| formula | symmetry | theory | remark | result |
|---|---|---|---|---|
| BaSbAsO6 | P312 | mBJ | doubtful | hole effective mass (harmonic mean over directions) 3.561 m0 |
| HgBe2S2Se | No. 160 | r²SCAN | - | V/N 19 Å3/atom |
| post-aragonite SrCO3 | No. 59 | optB88-vdW | - | calculated smallest direct gap 4.801 eV |
| VPd2Cu | No. 123 | vdW-DF-C09 | - | density of electronic states g(E) within roughly 0.2 eV on either side of the Fermi level 0.838 states/eV per atom; ⟨v_F⟩ 3.627 10⁵ m/s |